Calculated properties

MgIrGe (P4/nmm), (001)-oriented surface, d_slab = 12.3 Å by PBEsol → density of states N(E) averaged over approximately E_F ± 0.2 eV 0.434 states/eV per atom
Rh5Zn (P4/mmm) by optB86b-vdW → density of states N(E) averaged over approximately E_F ± 0.2 eV 1.266 states/eV per atom
HfRhAs (Pnma), (010)-oriented surface, d_slab = 7.8 Å by HSE06 → density of states N(E) averaged over approximately E_F ± 0.2 eV 0.330 states/eV per atom
MgPd3P, (010) film, ca. 8 Å thick, in the ordered crystal's own setting, outermost Mg sites occupied by Hg by HISS+SOC → density of states N(E) averaged over approximately E_F ± 0.2 eV 0.376 states/eV per atom
HfZrCN (I-4m2), (100)-oriented surface, d_slab = 4.6 Å by r²SCAN (remark: doubtful) → density of states N(E) averaged over approximately E_F ± 0.2 eV 0.342 states/eV per atom
Mg3Zr4, (101) film, about 9 Å thick ({771} on the underlying cubic axes), with In for the outermost Mg by PBEsol → density of states N(E) averaged over approximately E_F ± 0.2 eV 1.023 states/eV per atom
Ir3CuZn4 (I4/mmm), (100) surface, 6.3 Å film by HSE06 (remark: doubtful) → density of states N(E) averaged over approximately E_F ± 0.2 eV 0.265 states/eV per atom
Au2ZnAl2 (Pmmn), (010) surface, 4.3 Å film by r²SCAN → density of states N(E) averaged over approximately E_F ± 0.2 eV 0.364 states/eV per atom
Ta3In (P4/mmm), (110) surface, 12.1 Å film by SG4 → density of states N(E) averaged over approximately E_F ± 0.2 eV 0.721 states/eV per atom
BaPdCuGa2 (P4/nmm) by HSE06 → density of states N(E) averaged over approximately E_F ± 0.2 eV 0.381 states/eV per atom
Sr5Si4, (010) film, about 7 Å thick by r²SCAN → density of states N(E) averaged over approximately E_F ± 0.2 eV 0.597 states/eV per atom
ScAu, (110) film, thickness ≈ 14 Å, Mn substituted for the outermost Sc by PBEsol → density of states N(E) averaged over approximately E_F ± 0.2 eV 0.696 states/eV per atom, spin polarization near the Fermi level -14.56 %, max. atomic spin moment m_s 4.229 μB
Mn6Co5Ni (Immm), (001)-oriented surface, d_slab = 6.0 Å by HSE06 → density of states N(E) averaged over approximately E_F ± 0.2 eV 0.171 states/eV per atom, max. atomic spin moment m_s 3.944 μB
ordered Ta0.5Nb0.5W2 (P-3m1), (11-20)-oriented surface, d_slab = 4.5 Å by PBEsol → density of states N(E) averaged over approximately E_F ± 0.2 eV 1.109 states/eV per atom
Ir2Co3 (I4/mmm), (110)-oriented surface, d_slab = 7.5 Å by r²SCAN → density of states N(E) averaged over approximately E_F ± 0.2 eV 0.981 states/eV per atom, spin polarization near the Fermi level -44.70 %, max. atomic spin moment m_s 2.135 μB
ZrTaCoSi2 (I-4m2) by PBEsol → density of states N(E) averaged over approximately E_F ± 0.2 eV 0.709 states/eV per atom, spin polarization near the Fermi level -0.17 %, arithmetic mean of the Voigt and Reuss shear moduli 53.74 GPa, Young's modulus (Voigt–Reuss–Hill average) 146.1 GPa, c11 224.8 GPa, c12 152.8 GPa